Calculated properties

Task: estimate the r2SCAN result for Ge5Pt4 in Pmn2_1.
Answer: total magnetic moment per atom 0.00 μB per atom

Task: estimate the r²SCAN+rVV10 result for N2O7Pt in P2_1/c.
Answer: total magnetic moment per atom 0.00 μB per atom

Task: estimate the r2SCAN result for B2Hf5 in I4/mmm.
Answer: total magnetic moment per atom 0.00 μB per atom

Task: estimate the r2SCAN result for Ca2GaN5Zr2 in P3m1.
Answer: total magnetic moment per atom 0.00 μB per atom

Task: estimate the r2SCAN result for O5RuSr2 in C2/c.
Answer: total magnetic moment per atom 0.00 μB per atom

Task: estimate the r²SCAN+rVV10 result for LiMgNaTe2 in P3m1.
Answer: total magnetic moment per atom 0.00 μB per atom

Q: What does r2SCAN give for NaMnTe2 in R-3m?
A: The total magnetic moment per atom is 1.00 μB per atom.

Task: estimate the HSE06 result for LaAl7V6O18 in R-3.
Answer: total magnetic moment per atom 0.00 μB per atom